DFT results

Na2PdS2 (space group Immm) | r2SCAN+D3(BJ) | static k value 11.9
Ti2WC2Si (space group P63mc) | DFT (r2SCAN) | formation enthalpy -0.70 eV atom⁻¹
InAl2B2N5 (space group Imm2) | hybrid DFT (HSE06) (remark: without LO-TO splitting) | top zone-centre optical mode 969 cm-1
Cd3ZnS2Se2 (space group P3m1) | DFT (r2SCAN) | softest optical mode frequency at q = 0 (negative if unstable) 32.13 cm-1 | orientation-averaged phonon thermal conductivity at room temperature 6.998 W m⁻¹ K⁻¹ | basal-plane (⊥ c) lattice thermal conductivity at room temperature 7.415 W m⁻¹ K⁻¹ | c-axis lattice thermal conductivity at room temperature 6.163 W m⁻¹ K⁻¹ | average lattice thermal conductivity of the isotopically pure crystal at room temperature 7.215 W m⁻¹ K⁻¹
Zn3PbTe4 (space group P-43m) | TPSS | formation enthalpy -0.26 eV atom⁻¹
BaSnSSe (space group Pmm2) | hybrid DFT (HSE06) | calculated energy gap 0.74 eV
GaAlBAs3 (space group C2221) | optB88-vdW (remark: doubtful: it includes the strain energy of another functional's geometry) | formation enthalpy -0.20 eV atom⁻¹
Ga2Al2N3As (space group Cmm2) | MACE-MPA-0 (machine-learned potential) | formation enthalpy -0.51 eV atom⁻¹
Y2Se2Te (space group P-3m1) | DFT (LDA) | average volume per atom 27.2 Å^3/atom
LaYCu2Si2 (space group P-3m1) | DFT-PBEsol | single-crystal elastic constant C33 111.9 GPa | single-crystal elastic constant C44 64.48 GPa | intraband plasma frequency ω_p (isotropic average) 2.883 eV | intraband plasma frequency ω_p (E ∥ ab) 3.186 eV | ħω_p,c 2.155 eV | direction-averaged resistivity scaling figure of merit (ρ_0λ) 27.52 10⁻¹⁶ Ω m²
Hf2PdN (space group P63/mmc) | DFT (r2SCAN) | room-temperature resistivity 50.3 μΩ·cm
Hf3Zn (space group Pm-3m) | DFT (LDA) | average volume per atom 18.5 Å^3/atom